Simulation summary

Al₃Cr₈B (P422) was studied in hybrid DFT (HSE06), where its cell volume per atom equals 11.7 Å3/atom.
NbTi₇C₄ (R3m) was studied in optB88-vdW, where its density of states N(E) averaged over approximately EF ± 0.4 eV equals 0.625 states/eV per atom.
Al₂Pt₃Mo (P4/mmm) was studied in DFT (r2SCAN), where its lowest Γ-point phonon frequency excluding acoustic modes (imaginary reported as negative) equals 49.56 cm⁻¹.
BaSrCaF6 (Imm2) was studied in evGW0@r2SCAN, where its theoretical band gap equals 10.47 eV.
Co₄WMoAl₆ (I4/mmm) was studied in PET-OMat-S (machine-learned potential), where its lowest Γ-point phonon frequency excluding acoustic modes (imaginary reported as negative) equals 97.31 cm⁻¹.
Within DFT (r2SCAN), Ca2FeWO6 (Fm-3m) is found to have a total magnetic moment per atom of 0.40 Bohr magnetons per atom.
Within DFT (r2SCAN), ZrScP₂ (R-3m) is found to have an a of 3.739 Å, a lattice constant c of 18.41 Å, a density ρ of 4.427 g cm⁻³ and an avg. NN distance rNN of 2.646 Å.
Bi₃Sn₄Cs (P4/mmm) was studied in DFT (PBEsol), where its lowest Γ-point phonon frequency excluding acoustic modes (imaginary reported as negative) equals 20.81 cm⁻¹.
Within hybrid DFT (HSE06), FeC2N2S2 (C2/m) (remark: not the ground state) is found to have a total magnetic moment per atom of 0.57 Bohr magnetons per atom.
GaInMg₂Sr (Fmm2) was studied in PET-MAD-S 1.6 (machine-learned potential), where its maximum phonon frequency at Γ (simulation cell) equals 242.3 cm⁻¹.
Within hybrid DFT (HSE06), InFeF6 (P-1) (-1.5% uniaxial strain along [11-20]) is found to have a total magnetic moment per atom of 0.00 Bohr magnetons per atom.
Mn₃Ge (P6₃/mmc) was studied in DFT (r2SCAN) (remark: doubtful), where its cell volume per atom equals 14.1 Å3/atom.